ZrNiGe(001) surface (Pnma) (14.6 Å slab) was studied in r2SCAN+rVV10, where its workfunction equals 3.54 eV.
RhPt₂Zn(112̄0) surface (R3̄m) (9.6 Å slab) was studied in HISS, where its D(E) averaged from about 0.2 eV below to about 0.2 eV above EF equals 0.320 states/eV per atom, its DOS spin polarization near EF equals -27.43 % and its largest single-site spin moment (m_max) equals 1.666 μ_B.
Within r2SCAN, the (100) surface of LuScO3 (Pnma) (8.4 Å film) is found to have an electron affinity of 2.51 eV.
Within LDA, Cs₄RhO₄(010) surface (C2/m) (13.2 Å slab) is found to have a net magnetization of 0.16 μB per atom.
The neutral V_B defect in MnCo₃B₂ (Fmm2) (relative to the pure elements, supercell of 36 atoms) was studied in HSE06 (remark: doubtful: it includes the strain energy of another functional's geometry), where its defect formation energy equals 1.26 eV.
Within TASK, ordered Lu₂Sn₁.₅Ge₀.₅O₇ (R3̄m) is found to have a theoretical band gap Eg of 4.48 eV.
Within PBEsol, the neutral In_Pd defect in HfPd₂In (P4/mmm) (relative to the pure elements, supercell of 32 atoms) is found to have a defect formation energy of 1.52 eV.
Within r2SCAN, the neutral V_Ti defect in TiNi₅As (P4/mmm) (28 atoms per supercell) is found to have a D(E) averaged from about 0.4 eV below to about 0.4 eV above EF of 0.375 states/eV per atom.